Computed values

At the MACE-MPA-0 (machine-learned potential) level, CaRu2O6 in P-31m, No. 162 shows a bulk elastic modulus of 68 GPa.
At the MACE-MPA-0 (machine-learned potential) level, InNiSn in P4/nmm shows a bulk elastic modulus of 70 GPa.
At the DFT (PBEsol) level, MgRuAgSi in F-43m, No. 216 shows a bulk elastic modulus of 151 GPa.
According to DFT (PBEsol), YIn2Sc3O6 in C2/m, No. 12 has a bulk elastic modulus of 119 GPa.
According to DFT (PBEsol), V3Mo3Pd2 in R32, No. 155 has a bulk elastic modulus of 241 GPa.
At the rev-vdW-DF2 level, AuAlS2 in Ibam shows a bulk elastic modulus of 30 GPa.
At the HSE06 hybrid DFT level, Hf4RhIn in P4/mmm, No. 123 shows a bulk elastic modulus of 129 GPa.
At the PET-OMAD-S (machine-learned potential) level, GaAl5As6 in Pmm2 shows a bulk elastic modulus of 67 GPa.